First-principles data

| formula | symmetry | system | method | remark | V/N [A^3/atom] |
|---|---|---|---|---|---|
| C₆H₉N₃S₂ | P2₁ | at a pressure of 1.5 GPa | PET-MAD-S 1.6+D3(BJ) (machine-learned potential) | - | 10.1 |
| UCuP₂ | I4/mmm | biaxial ε_∥ = +1.5%, (001) plane | HSE | doubtful | 17.2 |
| HfTi₃SiC₂ | Cmcm | - | GGA-PBEsol | - | 13.1 |
| Y₉Al₃SO₂ | P3̄m1 | under uniaxial strain of +1.5% in the [0001] direction | GGA-PBEsol | - | 22.3 |